Simulation summary

With r2SCAN, we obtain for BaCoZn2Ge (space group P4/mmm) a shear modulus of 38.7 GPa, a Young's modulus of 97.2 GPa, a Poisson's ratio of 0.26, a ρ of 6.43 g/cm3, an incompressibility K of 66.7 GPa and a universal elastic anisotropy index of 1.8.